Calculated properties

Compound & Symmetry & System & Method & Result \\
\hline
LiSrAl3N4 & P-1 & holes & HSE06 + spin-orbit coupling & maximum power factor divided by relaxation time at 300 K 7.9 ×10¹⁰ W/(m K² s); maximum power factor divided by relaxation time at 600 K 15 ×10¹⁰ W/(m K² s); maximum power factor divided by relaxation time at 900 K 19 ×10¹⁰ W/(m K² s) \\
CaCuMnTe$_{3}$ & P2$_{1}$/m & - & r2SCAN+rVV10 & one-dimensional r.m.s. amplitude of vibration of calcium atoms at 298 K 0.137 Å; one-dimensional r.m.s. amplitude of vibration of copper atoms at 298 K 0.132 Å; one-dimensional r.m.s. amplitude of vibration of manganese atoms at 298 K 0.128 Å; one-dimensional r.m.s. amplitude of vibration of tellurium atoms at 298 K 0.118 Å \\
GeHfS$_{4}$ & Cmc2$_{1}$ & - & r2SCAN+rVV10 and r2SCAN & maximum longitudinal piezoelectric coefficient e$_{33}$* 0.06 C m⁻²; largest longitudinal piezoelectric charge coefficient 2.0 pC/N; highest shear-mode piezoelectric charge coefficient 4.0 pC/N; absolute value of the hydrostatic piezoelectric charge coefficient 0.4 pC/N; maximum longitudinal piezoelectric voltage coefficient g$_{33}$* 31.4 mV m/N; maximum piezoelectric coupling k² for the thickness mode 0.2 % \\
Li$_{2}$C$_{2}$O$_{4}$ (dilithium oxalate) & P2$_{1}$/c & conduction-band electrons & r2SCAN + spin-orbit coupling & thermoelectric power at 600 K and a carrier density of 1e+18 cm⁻³ -776 uV/K; thermoelectric power at 600 K and a carrier density of 1e+19 cm⁻³ -578 uV/K; thermoelectric power at 600 K and a carrier density of 1e+20 cm⁻³ -379 uV/K; thermoelectric power at 600 K and a carrier density of 1e+21 cm⁻³ -183 uV/K \\